compound  case  method  work function Φ [eV]
hexagonal Ag₂O  (101̄1) slab, 12.1 Å film  PBEsol  5.36